Simulation summary

zinc blende GaN co-doped with 12.5% Li and 25% Hf on the cation sites, stress-free, one quasi-random Ga30Hf12Li6N48 cell | r2SCAN+rVV10 | effective coordination number around N 3.9 | average length of bonds to N 1.989 angstrom
anion-substituted t-phase HfO₂ (P42/nmc) with 3.12% N and 3.12% H on anion sites, stress-free, Hf32O60N2H2 cell | r2SCAN+rVV10 | effective coordination number around N 3.8 | average length of bonds to N 2.120 angstrom
beryllium and germanium co-doped AlN, rocksalt phase, at 25% and 25% of the cation sites, respectively, stress-free, one quasi-random Al24Be12Ge12N48 cell | r2SCAN+rVV10 | effective coordination number around N 4.9 | average length of bonds to N 1.944 angstrom
AlN in the flat-layer P6_3/mmc-type hexagonal structure (planarity imposed), with Zn on 16.7% and Hf on 16.7% of cation sites, clamped to the wurtzite phase's (0001) plane at -3% biaxial strain, one quasi-random Al32Zn8Hf8N48 cell | r2SCAN+rVV10 | effective coordination number around N 3.2 | average length of bonds to N 1.836 angstrom
zinc blende AlN co-doped with 37.5% Mg and 12.5% Mo on the cation sites, stress-free, one quasi-random Al24Mg18Mo6N48 cell | r2SCAN+rVV10 | effective coordination number around N 3.6 | average length of bonds to N 1.930 angstrom
AlN in the flat-layer P6_3/mmc-type hexagonal structure (planarity imposed), with Ca on 4.17% and Ge on 4.17% of cation sites, stress-free, one quasi-random Al44Ca2Ge2N48 cell | r2SCAN+rVV10 | effective coordination number around N 4.6 | average length of bonds to N 1.954 angstrom
AlN in the flat-layer P6_3/mmc-type hexagonal structure (planarity imposed), with Mg on 8.33% and Ti on 8.33% of cation sites, clamped to the wurtzite phase's (0001) plane at +2% biaxial strain, one quasi-random Al40Mg4Ti4N48 cell | r2SCAN+rVV10 | effective coordination number around N 4.1 | average length of bonds to N 1.896 angstrom
Al₀.₇₅Sc₀.₂₅N:Hf with compensating cation vacancies, layered hexagonal with the layers fixed flat, cation-site fractions 6.25% Hf and 2.08% vacant, clamped to the wurtzite phase's (0001) plane at +1% biaxial strain, one quasi-random Al32Sc12Hf3N48 cell | r2SCAN+rVV10 | effective coordination number around N 3.8 | average length of bonds to N 1.936 angstrom
layered hexagonal (held flat) GaN with Ca on 16.7% of the cation sites and Sn on 16.7% of the cation sites, stress-free, one quasi-random Ga32Ca8Sn8N48 cell | r2SCAN+rVV10 | effective coordination number around N 3.7 | average length of bonds to N 2.029 angstrom
zinc blende GaN co-doped with 8.33% Be and 8.33% Si on the cation sites, stress-free, one quasi-random Ga40Be4Si4N48 cell | r2SCAN+rVV10 | effective coordination number around N 3.9 | average length of bonds to N 1.904 angstrom
zinc blende AlN co-doped with 16.7% Sr and 16.7% Hf on the cation sites, stress-free, one quasi-random Al32Sr8Hf8N48 cell | r2SCAN+rVV10 | effective coordination number around N 3.3 | average length of bonds to N 1.945 angstrom
strontium- and hafnium-codoped wurtzite GaN, with 8.33% and 8.33% of cation sites occupied, respectively, stress-free, one quasi-random Ga40Sr4Hf4N48 cell | r2SCAN+rVV10 | effective coordination number around N 3.7 | average length of bonds to N 1.968 angstrom
AlN in the flat-layer P6_3/mmc-type hexagonal structure (planarity imposed), with Ca on 16.7% and Si on 16.7% of cation sites, clamped to the wurtzite phase's (0001) plane at -2% biaxial strain, one quasi-random Al32Ca8Si8N48 cell | r2SCAN+rVV10 | effective coordination number around N 3.0 | average length of bonds to N 1.810 angstrom
strontium and silicon co-doped AlN, rocksalt phase, at 8.33% and 8.33% of the cation sites, respectively, stress-free, one quasi-random Al40Sr4Si4N48 cell | r2SCAN+rVV10 | effective coordination number around N 4.8 | average length of bonds to N 1.999 angstrom
lithium- and tantalum-codoped wurtzite GaN, with 16.7% and 16.7% of cation sites occupied, respectively, stress-free, one quasi-random Ga32Li8Ta8N48 cell | r2SCAN+rVV10 | effective coordination number around N 3.8 | average length of bonds to N 1.959 angstrom